Simulation summary

Task: estimate the r2SCAN+rVV10 result for the etch step PF3(g) → F (on 2 Ga) + PF2 (on 1 Ga and 1 O), with the surface's Ga-O parted (PF3 breaking its P-F bond) on bare β-Ga2O3(010) (1.37 nm² cell) (remark: the path starts from an adduct; the saddle covers only a later part of the step; the surface is metastable, as it has a lower form).
Answer: ZPE(TS) − ZPE(adsorbed reactant) -0.01 eV

Task: estimate the HSE06 ΔSCF on r2SCAN+rVV10 geometries result for a surface As atom (bonded to 3 In, and to In of the adsorbate; 0.3 Å below the adsorbate-free surface's top heavy atom) beside the adsorbed product of the step InMe3 → InMe2* + Me* on bare InAs(110) (coverage 0.64 per nm²) (remark: its lab check passed, but had no case like this; the product may have lower forms).
Answer: As 3d5/2 chemical shift referenced to the substrate's own As 3d5/2 line 0.14 eV

Task: estimate the DFT-r2SCAN result for the C_O–C_O pair in corundum (Al2O3) (ground-state configuration in each charge state) (remark: not checked against measurements).
Answer: lowest eigenvalue of the elastic dipole tensor in charge state +2, with the Fermi level at the VBM (positive for lattice expansion) 7.4 eV, P2 (principal elastic dipole components ordered P1 ≤ P2 ≤ P3, positive = expansive), q = +2, EF = E_VBM 15.2 eV and P1 in the +2 charge state for EF = Ev (elastic dipole principal values ordered P1 ≥ P2 ≥ P3, positive for dilatation of the crystal) 31.2 eV

Task: estimate the DFT-r2SCAN result for Sb on Al's site in Ni2Al3 [P-3m1] (the lowest of the inequivalent sites, rich limits set by the pure elements or spontaneous vacancies, ignoring other compounds) (remark: not checked against measurements).
Answer: solution energy of Sb under Ni-rich conditions, relative to bulk Sb -0.20 eV and solution energy of Sb under Al-rich conditions, relative to bulk Sb 0.87 eV

Task: estimate the HSE06 on r2SCAN+rVV10 geometries result for polar orthorhombic (Pca21) HfO2 with Al on 12.5% of the cation sites and compensating vacancies on 3.12% of the O sites ((111) film at 0% biaxial strain, one quasi-random Hf28Al4O62 cell, uniform polarization reversal with the polar and spacer layers swapping roles) (remark: a more distorted form of the stress-free polar phase is lower; another path to the same state is lower).
Answer: theoretical E_gap (at the transition state) 5.55 eV

Task: estimate the PBEsol ΔSCF on r2SCAN+rVV10 geometries result for a Cl atom (bonded to 3 Ag of the surface) of the adsorbed product of the step MoCl5 → MoCl4* + Cl* on clean (111) surface of silver (at a coverage of 0.87/nm²) (remark: its lab check passed, but had no case like this; may be in another magnetic state; the product may have lower forms).
Answer: Cl 2p3/2 core-level binding energy (CLBE, Fermi-level reference, aligned to one measured peak) 196.93 eV

Task: estimate the DFT-r2SCAN result for monoclinic tantalum sulfide TaS3 [C2/m, monoclinic] (r²SCAN geometry, b < c < a setting) (remark: without dispersion, so weakly bound layers or chains may lie too far apart).
Answer: vF (Fermi-surface average) 5.67 ×10⁵ m/s

Q: What does DFT-PBEsol give for hexagonal Co [P63/mmc, hexagonal] (tensile loading in the [0001] direction, uniaxial stress state) (remark: not checked against measurements; in PBEsol an instability sets in before the peak)?
A: The engineering strain corresponding to the ideal tensile strength is 25 %.

Task: estimate the DFT-r2SCAN result for Sn replacing Al at an edge-type threading dislocation with an a-type Burgers vector in hexagonal aluminum nitride AlN [P63mc, hexagonal] (Burgers vector 1/3⟨11-20⟩, line along [0001], glide plane (1-100), core structure: 4 ring, one defect per 10.0 Å of line).
Answer: shortest interatomic distance from Sn in the bulk crystal (charge state +1) 2.03 Å and net charge on the tin atom from Löwdin population analysis, for the bulk defect with total charge +1 1.47 e

Q: What does rev-vdW-DF2 give for the band of the Zn-O stretch of O bonded to Hf and Zn (mixed with the bend of OH bonded to Hf and Si; the lower in wavenumber of 2 such; one mode per cell) at the reacting site after the step Hf-O-H* + ZnEt2 → Hf-O-ZnEt* + C2H6 (earlier: HfCl4 binds at O-H and loses Cl as HCl, then H2O replaces the grafted group's Cl with OH, releasing HCl (three times)) on α-cristobalite SiO2(101) with a single-silanol density of 4.9 nm⁻² (slab model with a cell area of 1.6 nm²) (remark: not checked against measurements; the product may have lower forms; less sure, as it couples to atoms that were held)?
A: The infrared intensity per cell for polarization perpendicular to the surface is 26 km/mol.

Q: What does DFT-r2SCAN give for an In atom (bonded to 6 O; 3.90 Å from the defect) at interstitial H (charge +1; as a hydroxyl; nearest metals In at 2.4 Å, In at 2.7 Å, In at 2.8 Å, In at 2.9 Å and In at 3.7 Å) in amorphous In2O3 (remark: such values missed their lab check, which had only other elements; a learned potential made the glass; the sign means little, as η is near 1)?
A: The QCC C_Q for In-115 is -251 MHz and the electric field gradient asymmetry parameter is 0.99.

Q: What does ωB97M-V/C-PCM//B3LYP-D4 give for the reaction of aqueous HF plus H3O⁺ that breaks the Zr–N bond in a ZrF3-NHZr(OH)3 cluster representing the oxidized surface of zirconium nitride (3 more waters included explicitly, 1 mol dm⁻³ etchant with its components already associated, metal first takes up the new ligand) (remark: this method missed its lab check; the change with temperature is unreliable; the metal has fewer neighbors than in many solids, so may react far more easily than its film; the metal may hold too few waters; ωB97M-V's barriers on metals are below measured ones; forms with a further bridge, which can be much lower, were left out)?
A: The log10 of the per-bond transition state theory rate in s⁻¹ at 80 °C with 1 M preformed etchant complex is 7.3.

Q: What does RPBE give for a single O adatom on Al(110) (remark: the same calculation in r2SCAN+rVV10 missed its lab check on barriers)?
A: The minimum activation energy for surface diffusion by hopping is 0.778 eV.

Q: What does G0W0@ωB97X-D3(BJ)//ωB97X-D3(BJ) give for gaseous SiS2 (name: silicon disulfide)?
A: The EB of occupied level 1 (numbered from the HOMO, degenerate levels grouped) is 10.4 eV, the EB of occupied level 2 (numbered from the HOMO, degenerate levels grouped) is 11.7 eV, the EB of occupied level 3 (numbered from the HOMO, degenerate levels grouped) is 12.8 eV and the EB of occupied level 4 (numbered from the HOMO, degenerate levels grouped) is 15.3 eV.

Task: estimate the HSE06 at r2SCAN's lattice result for Ag on Zn's site next to N on O's site in wurtzite ZnO [P63mc] (charge +2, C1 but nearly Cs symmetry).
Answer: length of the defect's N-O bond 1.250 Å

Task: estimate the ωB97M-V//r2SCAN+rVV10 result for SiH2Cl2 adsorbed on hydroxylated monoclinic ZrO2(-111), with 2.3 terminal OH, 2.3 bridging OH and 2.3 H2O per nm² (undissociated, 0.75 molecules/nm²) (remark: not checked against measurements; partly dissociated, with a bond stretched by over 18%; at best metastable, as a reacted form is lower in r2SCAN+rVV10; a bond of the surface opens).
Answer: adsorption energy, defined as E(adsorbate/surface) − E(surface) − E(free adsorbate) -1.45 eV